Computed values

Ca₂H₄Pd in No. 139, (100) face, film thickness 8.8 Å by vdW-DF-cx → work function 3.2 eV
bismuth selenide iodide in No. 11 by HSE06+D3 → CBM effective mass 0.26 m₀
Sb₄Zr₃ in No. 139, Sb-site Si (next to 4 Sb and 6 Zr), 12.5% Si-doped by r2SCAN meta-GGA → density of states within about 0.4 eV of the Fermi energy 0.489 states/eV per atom
Au₆La in No. 15, neutral La on the Au site (site 2 of 3), 28 atoms/cell by BEEF-vdW → density of states within about 0.4 eV of the Fermi energy 0.397 states/eV per atom
Ta2Nb4MoC7 in R-3m, B substituting for C (site 2 of 4), 4.76% B by DFT-LDA → density of states within about 0.4 eV of the Fermi energy 0.393 states/eV per atom
CsCuS in No. 63, neutral S on the Cu site, 36 atoms/cell by DD-r2SCANH → largest local magnetic moment (spin contribution) 0.214 Bohr magnetons
Ni3Cu7 in C2/m, (010) surface, 5.3 Å film by r2SCAN meta-GGA → density of states within about 0.2 eV of the Fermi energy 1.004 states/eV per atom
Au₃Ba₂PdZn₄ in No. 115, Au-site Hg (4-fold site), 1 out of 12 by PET-OMat-S (machine-learned potential) → substitution energy E_sub 0.7 eV
ordered Ta₂W₀.₅Mo₂.₅ in No. 123, (110) face, film thickness 6.8 Å by r2SCAN meta-GGA → computed band gap 0.0 eV
MnFe2Ni2 in R-3m, (0001) surface, 12.0 Å film by HISS (remark: doubtful: it includes the strain energy of another functional's geometry) → E_surf 1.9 J m⁻²
V4Se3S5 in Cm by rVV10 → mean bond length at the Se site for 3-fold coordination 2.518 Å, mean bond length at the S site for 3-fold coordination 2.376 Å
As₂BaPt₂ in No. 139, As-site Si, 1 out of 10 by HSE06 hybrid DFT → density of states within about 0.4 eV of the Fermi energy 0.367 states/eV per atom
Mo₃S₄ in No. 148 by HSE06 hybrid DFT → computed largest eigenvalue gap in the neighborhood of the Fermi level 0.596 eV, computed E_LUMO − E_HOMO 0.030 eV [measured: band gap = 0 eV (Mo6PbS8 type, a metal, no gap)]
UCuGa in P63/mmc, (11-20) surface, 4.6 Å film by r2SCAN meta-GGA → work function 3.8 eV
Y2NbIr3 in P63/mmc, Ta substituting for Y, 1 in 12 by TM (remark: doubtful: it includes the strain energy of another functional's geometry) → substitution energy E_sub 1.6 eV
GeSi₄Sn in No. 6, Si-site P (site 4 of 8), 1 out of 16 by HSE06 hybrid DFT → computed E_LUMO − E_HOMO 0.000 eV
Cs2Cd2OSe2 in C2/m, (010) surface, 4.3 Å film by HISS+SOC → CBM depth below vacuum 1.1 eV
Co₄NiPd in No. 187 by BEEF-vdW → magnetic moment per atom 1.3 μB per atom
Ga₂InZr₂ in No. 127, Ga-site Pb, 1 out of 12 by HSE06 hybrid DFT (remark: doubtful: it includes the strain energy of another functional's geometry) → substitution energy E_sub 1.9 eV
Ge₂O₅Sr in No. 15, Sr-site Rb, 1 out of 4 by HSE06 hybrid DFT (remark: doubtful) → computed largest eigenvalue gap in the neighborhood of the Fermi level 2.099 eV
Br₁₂GePb₄Sn in No. 12 by r2SCAN+rVV10 → theoretical density 5.395 g cm⁻³, average nearest-neighbor distance 2.974 Å, unit cell dimension a 37.93 Å, b 4.303 Å, unit-cell parameter c 7.479 Å, interaxial angle β in the conventional cell 93.79 degrees
Cd2Mg3ZnS6 in Pm by B3PW91 → computed band gap 3.5 eV
NiRh₂Zn₃ in No. 164, Zn-site Al (next to 1 Ni, 7 Rh and 6 Zn), 1 out of 18 by DFT (PBEsol) → density of states within about 0.4 eV of the Fermi energy 0.461 states/eV per atom
Mg6RhPt in C2/m by HSE06 hybrid DFT → density of states within about 0.4 eV of the Fermi energy 0.273 states/eV per atom